Calculated properties

DFT (r2SCAN) gives PtAgO2 (space group P2/m, no. 10) a nearest neighbours (Pt–O) of 2.02 Å and a nearest neighbours (Ag–O) of 2.14 Å.
hybrid DFT (HSE06) predicts that URa2Na2O2S4 (space group P-1, no. 2) has a theoretical least direct gap of 2.63 eV, a theoretical band gap with spin-orbit coupling of 2.39 eV and a theoretical least direct gap with spin-orbit coupling of 2.39 eV.
DFT (r2SCAN) gives PdCoSrGe2 (space group I-4m2, no. 119) a formation energy of -0.53 eV/atom.
hybrid DFT (HSE06) gives TcRb2I6 (space group Fm-3m, no. 225) a theoretical least direct gap of 1.69 eV.